Calculated properties

Sm2Zn(SO4)2(TeO3)2 (P-1), at 300 K by DFT (r2SCAN) -> κL,a 2.6 W/m·K, lattice thermal conductivity κl in the b direction 1.9 W/m·K, phonon thermal conductivity parallel to c 1.9 W/m·K
zabuyelite (dilithium carbonate) (C2/c), at 300 K by DFT (r2SCAN) -> κ_lat 10 W/m·K, isotopically pure κph 11 W/m·K, lattice thermal conductivity of a polycrystal with 100 nm grains 7.4 W/m·K, lattice contribution to the thermal diffusivity 4.0 mm²/s, heat-capacity-weighted anharmonic phonon linewidth as a percentage of frequency 2.2; vs measured: thermal conductivity = 1.463 W/(m K) (solid)
zinc pyrosulfate (P-1), at 300 K by DFT (r2SCAN) -> κ_lat 2.0 W/m·K, isotopically pure κph 2.0 W/m·K, lattice thermal conductivity of a polycrystal with 100 nm grains 1.7 W/m·K, lattice contribution to the thermal diffusivity 0.98 mm²/s, heat-capacity-weighted anharmonic phonon linewidth as a percentage of frequency 2.8
Ba2CaB6O12 (R-3c), at 300 K by DFT (r2SCAN) -> κL,a 2.7 W/m·K, lattice thermal conductivity κl in the b direction 2.7 W/m·K, phonon thermal conductivity parallel to c 1.9 W/m·K